Computed values

Calculations on SnTlAgCl3F3 (space group P1) with LAK yield a calculated E_gap of 3.22 eV.
With DFT-HSE06, we obtain for Ga2Cd3 (space group P-3m1) (fixed Ag3Ga2 cell) a calculated E_gap of 0.00 eV.
With TASK, we obtain for InVAsF6 (space group P3) (fixed VInSbF6 cell) a calculated E_gap of 2.49 eV.
With DFT-HSE06, we obtain for Ag2CaTe2 (space group P-3m1) a calculated E_gap of 1.79 eV.